Computed values

At the r2SCAN+rVV10 level, Mg3HgTe4 (I-42m) shows a mass density of 4.83 g cm⁻³, a ΔE vs. competing phases of 10 meV atom⁻¹ and a cohesive energy Ec of 2.83 eV/atom.
According to DFT-r2SCAN, AuHg3 (Pm-3m) has a mass density of 15.19 g cm⁻³, a ΔE vs. competing phases of 152 meV atom⁻¹, a cohesive energy Ec of 1.05 eV/atom and a N(EF) of 0.39 per eV per atom.
According to DFT-HSE06, Hf3Zr4SiO16 (P-42m) has a mass density of 7.57 g cm⁻³ and a ΔE vs. competing phases of 53 meV atom⁻¹.
According to DFT-r2SCAN, NiCo2O4 (Imma) has a mass density of 6.04 g cm⁻³, a ΔE vs. competing phases of 12 meV atom⁻¹, a cohesive energy Ec of 4.93 eV/atom and a N(EF) of 0.37 per eV per atom. In the lab, NiCo2O4 (spinel, Fd-3m) shows a density of 6.015 g/cm³ (X-ray density).
According to DFT-r2SCAN, Sc2Mo7Ni (P4/mmm) has a mass density of 8.47 g cm⁻³, a cohesive energy Ec of 5.29 eV/atom and a N(EF) of 0.44 per eV per atom.
At the r2SCAN+U+rVV10 level, SnMoO2F6 (Amm2) shows a mass density of 4.78 g cm⁻³ and a ΔE vs. competing phases of -3 meV atom⁻¹.
At the DFT-r2SCAN level, KAsP2O7 (C2/c) (no spin) shows a mass density of 3.03 g cm⁻³ and a cohesive energy Ec of 4.87 eV/atom.
According to DFT-r2SCAN, Ag2Zn2GeSiTe6 (P21) has a mass density of 5.38 g cm⁻³, a ΔE vs. competing phases of 38 meV atom⁻¹ and a cohesive energy Ec of 2.79 eV/atom.
According to DFT-r2SCAN, TiGeO4 (Cmmm) has a mass density of 5.17 g cm⁻³, a ΔE vs. competing phases of 15 meV atom⁻¹ and a cohesive energy Ec of 5.88 eV/atom.
According to DFT-r2SCAN, MnCo6As4 (P-6m2) has a mass density of 8.46 g cm⁻³, a ΔE vs. competing phases of 78 meV atom⁻¹, a cohesive energy Ec of 4.04 eV/atom and a N(EF) of 0.42 per eV per atom.
At the DFT-r2SCAN level, CsKTiMoN4 (Pca21) shows a mass density of 4.17 g cm⁻³, a ΔE vs. competing phases of -5 meV atom⁻¹ and a cohesive energy Ec of 4.79 eV/atom.
At the DFT-r2SCAN level, ScHf3Ni2 (Fd-3m) shows a mass density of 10.52 g cm⁻³, a cohesive energy Ec of 5.68 eV/atom and a N(EF) of 0.836 per eV per atom.
According to r2SCAN+U, O3-lithium chromium oxide has a mass density of 4.33 g cm⁻³ and a ΔE vs. competing phases of -139 meV atom⁻¹.
At the DFT-PBEsol level, V2CoNi (P4/mmm) shows a mass density of 8.05 g cm⁻³ and a N(EF) of 1.01 per eV per atom.
According to DFT-PBEsol, V2SiAs (P-6m2) has a mass density of 6.15 g cm⁻³ and a N(EF) of 0.78 per eV per atom.
According to rev-vdW-DF2, Hf2SnB2 (R-3m) has a mass density of 11.28 g cm⁻³, a ΔE vs. competing phases of 64 meV atom⁻¹ and a N(EF) of 0.33 per eV per atom.
At the DFT-r2SCAN level, GaB2 (P6/mmm) shows a mass density of 5.40 g cm⁻³, a ΔE vs. competing phases of 406 meV atom⁻¹, a cohesive energy Ec of 4.67 eV/atom and a N(EF) of 0.15 per eV per atom.
At the DFT-PBEsol level, zircon-type ZrSiO4 shows a mass density of 4.65 g cm⁻³ and a ΔE vs. competing phases of -36 meV atom⁻¹. Measurements on it find a density of 4.669 g/cm³ (zircon, X-ray density).
At the DFT-r2SCAN level, BaS2O6F2 (P-3m1) shows a mass density of 3.06 g cm⁻³, a ΔE vs. competing phases of -14 meV atom⁻¹ and a cohesive energy Ec of 4.49 eV/atom.
According to DFT-r2SCAN, Zr3VBeB7 (P3m1) has a mass density of 5.74 g cm⁻³, a ΔE vs. competing phases of 57 meV atom⁻¹, a cohesive energy Ec of 6.64 eV/atom and a N(EF) of 0.11 per eV per atom.
At the DFT-r2SCAN level, Nb6CuCd (Pm-3) shows a mass density of 8.70 g cm⁻³, a ΔE vs. competing phases of 137 meV atom⁻¹, a cohesive energy Ec of 5.31 eV/atom and a N(EF) of 1.37 per eV per atom.
According to rev-vdW-DF2, LiWN2 (P63/mmc) has a mass density of 9.46 g cm⁻³, a ΔE vs. competing phases of 101 meV atom⁻¹ and a N(EF) of 0.68 per eV per atom.
At the r2SCAN+rVV10 level, CaSnN2 (R-3m) shows a mass density of 5.98 g cm⁻³, a ΔE vs. competing phases of -126 meV atom⁻¹ and a cohesive energy Ec of 4.50 eV/atom.
According to r2SCAN+U, Zn2CrTa2O8 (P-1) has a mass density of 7.48 g cm⁻³ and a ΔE vs. competing phases of 73 meV atom⁻¹.
According to DFT-PBEsol, ScNb5C6 (C2/m) has a mass density of 7.25 g cm⁻³, a ΔE vs. competing phases of -9 meV atom⁻¹ and a N(EF) of 0.30 per eV per atom.
According to r2SCAN+rVV10, chalcopyrite magnesium silicon arsenide has a mass density of 3.62 g cm⁻³, a ΔE vs. competing phases of -21 meV atom⁻¹ and a cohesive energy Ec of 3.60 eV/atom.
At the r2SCAN+rVV10 level, NaTlSb4 (C2) shows a mass density of 6.25 g cm⁻³, a cohesive energy Ec of 2.54 eV/atom and a N(EF) of 0.009 per eV per atom.
At the DFT-r2SCAN level, silica (P42/n) shows a mass density of 3.22 g cm⁻³, a ΔE vs. competing phases of 118 meV atom⁻¹ and a cohesive energy Ec of 6.35 eV/atom. When SiO2 (phase not stated) is measured, the density is 2.65 g/cm³ (crystalline) and the cohesive energy is 433 kcal/mol.
According to r2SCAN+U, MgCoCrO4 (Imma) has a mass density of 4.75 g cm⁻³ and a ΔE vs. competing phases of 12 meV atom⁻¹.
According to DFT-r2SCAN, Sc6VB8N3 (P-3m1) has a mass density of 4.13 g cm⁻³, a ΔE vs. competing phases of 24 meV atom⁻¹, a cohesive energy Ec of 6.44 eV/atom and a N(EF) of 0.16 per eV per atom.
At the DFT-r2SCAN level, In4Se3 (Pnnm) shows a mass density of 5.77 g cm⁻³, a ΔE vs. competing phases of 18 meV atom⁻¹ and a cohesive energy Ec of 3.02 eV/atom.
According to DFT-r2SCAN, ScTi2B6 (P6/mmm) has a mass density of 4.22 g cm⁻³, a ΔE vs. competing phases of -2 meV atom⁻¹, a cohesive energy Ec of 6.66 eV/atom and a N(EF) of 0.18 per eV per atom.